{"compound": "rock-salt BaO", "space_group": "Fm-3m", "system": "Cs on Ba's site", "method": "r2SCAN, against HSE06's band edges", "dopant acceptor level above the valence-band top [eV]": 0.59, "defect's deepest level, from the nearer band edge [eV]": 0.59}
{"compound": "monoclinic Ca2P2Se6", "space_group": "No. 14", "system": "Si-on-P substitution", "method": "r2SCAN, against HSE06's band edges", "dopant acceptor level above the valence-band top [eV]": 0.63, "defect's deepest level, from the nearer band edge [eV]": 0.63}
{"compound": "orthorhombic ordered MgSe0.5S0.5", "space_group": "No. 59", "system": "Li-on-Mg substitution", "method": "r2SCAN, against HSE06's band edges", "dopant acceptor level above the valence-band top [eV]": 0.26, "defect's deepest level, from the nearer band edge [eV]": 0.26}
{"compound": "monoclinic In2ThI6", "space_group": "No. 14", "system": "Te-on-I substitution", "method": "r2SCAN+rVV10, against HSE06's band edges", "dopant acceptor level above the valence-band top [eV]": 1.08, "defect's deepest level, from the nearer band edge [eV]": 1.08}
{"compound": "Li2Ag4Be3Ge3S12", "space_group": "Pc", "system": "Ga on Ge's site", "method": "r2SCAN, against HSE06's band edges", "dopant acceptor level above the valence-band top [eV]": 0.47, "defect's deepest level, from the nearer band edge [eV]": 0.47}
{"compound": "trigonal AlSiCN", "space_group": "No. 156", "system": "Be-on-Al substitution", "method": "r2SCAN+rVV10, against HSE06's band edges", "dopant acceptor level above the valence-band top [eV]": 0.81, "defect's deepest level, from the nearer band edge [eV]": 0.81}
{"compound": "Cd2ZnBeS4", "space_group": "I-4", "system": "Na on Cd's site", "method": "r2SCAN+rVV10, against HSE06's band edges", "dopant acceptor level above the valence-band top [eV]": 0.47, "defect's deepest level, from the nearer band edge [eV]": 0.47}
{"compound": "monoclinic NaDyMgSe3", "space_group": "No. 14", "system": "As-on-Se substitution", "method": "r2SCAN, against HSE06's band edges", "remark": "4f levels left out", "dopant acceptor level above the valence-band top [eV]": 0.77, "defect's deepest level, from the nearer band edge [eV]": 0.77}
{"compound": "orthorhombic CaAgSF", "space_group": "No. 49", "system": "Na-on-Ca substitution", "method": "a hydrogen-like model (on r2SCAN+rVV10's band mass)", "remark": "a hydrogen-like estimate", "dopant acceptor level above the valence-band top [eV]": 0.04, "defect's deepest level, from the nearer band edge [eV]": 0.04}
{"compound": "tetragonal Cd3ZnBe2S6", "space_group": "No. 122", "system": "Na-on-Cd substitution", "method": "r2SCAN+rVV10, against HSE06's band edges", "dopant acceptor level above the valence-band top [eV]": 0.48, "defect's deepest level, from the nearer band edge [eV]": 0.48}
{"compound": "orthorhombic Be3(SH)2Se2", "space_group": "No. 43", "system": "Li-on-Be substitution", "method": "r2SCAN+rVV10, against HSE06's band edges", "dopant acceptor level above the valence-band top [eV]": 0.97, "defect's deepest level, from the nearer band edge [eV]": 0.97}
{"compound": "monoclinic SnTa2O6", "space_group": "No. 15", "system": "Zr-on-Ta substitution", "method": "r2SCAN, against HSE06's band edges", "dopant acceptor level above the valence-band top [eV]": 0.61, "defect's deepest level, from the nearer band edge [eV]": 0.61}
{"compound": "triclinic K2PbSnIBrCl4", "space_group": "No. 2", "system": "S-on-Cl substitution", "method": "r2SCAN+rVV10, against HSE06's band edges", "dopant acceptor level above the valence-band top [eV]": 0.55, "defect's deepest level, from the nearer band edge [eV]": 0.55}
{"compound": "cubic Ba2PtHfO6", "space_group": "No. 225", "system": "K-on-Ba substitution", "method": "r2SCAN+rVV10, against HSE06's band edges", "dopant acceptor level above the valence-band top [eV]": 0.44, "defect's deepest level, from the nearer band edge [eV]": 0.44}
{"compound": "trigonal Sr9O8S", "space_group": "No. 164", "system": "Rb-on-Sr substitution", "method": "a hydrogen-like model (on r2SCAN's band mass)", "remark": "a hydrogen-like estimate", "dopant acceptor level above the valence-band top [eV]": 0.08, "defect's deepest level, from the nearer band edge [eV]": 0.08}
{"compound": "trigonal Cs4Rb2MgV2O8Te", "space_group": "No. 164", "system": "N-on-O substitution", "method": "r2SCAN, against HSE06's band edges", "dopant acceptor level above the valence-band top [eV]": 0.64, "defect's deepest level, from the nearer band edge [eV]": 0.64}
{"compound": "trigonal Mg2GeSeBrCl3", "space_group": "No. 164", "system": "S-on-Cl substitution", "method": "r2SCAN+rVV10, against HSE06's band edges", "dopant acceptor level above the valence-band top [eV]": 0.68, "defect's deepest level, from the nearer band edge [eV]": 0.68}
{"compound": "triclinic KBa7V4O16TeI", "space_group": "No. 1", "system": "N-on-O substitution", "method": "r2SCAN, against HSE06's band edges", "dopant acceptor level above the valence-band top [eV]": 1.21, "defect's deepest level, from the nearer band edge [eV]": 1.21}
{"compound": "orthorhombic Ac3AlTe6", "space_group": "No. 36", "system": "Sb-on-Te substitution", "method": "r2SCAN, against HSE06's band edges", "dopant acceptor level above the valence-band top [eV]": 0.61, "defect's deepest level, from the nearer band edge [eV]": 0.61}
{"compound": "cubic barium indium niobate", "space_group": "No. 225", "system": "K-on-Ba substitution", "method": "r2SCAN, against HSE06's band edges", "dopant acceptor level above the valence-band top [eV]": 0.58, "defect's deepest level, from the nearer band edge [eV]": 0.58}
{"compound": "orthorhombic silicon diselenide", "space_group": "No. 72", "system": "Al-on-Si substitution", "method": "r2SCAN+rVV10, against HSE06's band edges", "remark": "relaxed again to a volume 8% smaller than its try's", "dopant acceptor level above the valence-band top [eV]": 0.64, "defect's deepest level, from the nearer band edge [eV]": 0.64}
{"compound": "trigonal LiAgGa2O4", "space_group": "No. 164", "system": "Zn-on-Ga substitution", "method": "r2SCAN, against HSE06's band edges", "dopant acceptor level above the valence-band top [eV]": 0.57, "defect's deepest level, from the nearer band edge [eV]": 0.57}
{"compound": "monoclinic Mg3Be4Te7", "space_group": "No. 4", "system": "Li-on-Be substitution", "method": "r2SCAN, against HSE06's band edges", "dopant acceptor level above the valence-band top [eV]": 0.39, "defect's deepest level, from the nearer band edge [eV]": 0.39}
{"compound": "orthorhombic Be3TeSe2", "space_group": "No. 44", "system": "Li-on-Be substitution", "method": "r2SCAN+rVV10, against HSE06's band edges", "dopant acceptor level above the valence-band top [eV]": 0.13, "defect's deepest level, from the nearer band edge [eV]": 0.13}